Calculated properties

Calculations on intermetallic Cu3Au5In (Cm, no. 8) with PET-MAD-S 1.6 (machine-learned potential) (remark: doubtful: the cell and its end members may not have kept one structure) yield an energy of mixing from Au8In and Cu8In in the C2/m structure of -18.09 meV/atom.